Computed values

cubic MnIrTe in No. 216 was studied in r2SCAN, where its calculated density equals 10.67 g/cm^3, its E$_{coh}$ per atom equals 4.47 eV/atom and its N(E$_{F}$) equals 0.46 per eV per atom.
Within r²SCAN+rVV10, GdCu8Cd3InGe3Te4Se12 in Pm is found to have a calculated density of 5.97 g/cm^3, an energy above the convex hull of competing phases of 58 meV per atom and an E$_{coh}$ per atom of 3.52 eV/atom.
η-AuSn$_{4}$ in No. 68 was studied in r2SCAN, where its calculated density equals 8.76 g/cm^3, its energy above the convex hull of competing phases equals 85 meV per atom, its E$_{coh}$ per atom equals 3.27 eV/atom and its N(E$_{F}$) equals 0.43 per eV per atom. Measurements on AuSn4 (Aea2) find a density of 8.931 g/cm³ (297.8 K, specific gravity of alloy at this composition).
orthorhombic Ti$_{4}$CuAu$_{3}$ in No. 25 was studied in LDA, where its calculated density equals 11.62 g/cm^3, its energy above the convex hull of competing phases equals 55 meV per atom and its N(E$_{F}$) equals 0.96 per eV per atom.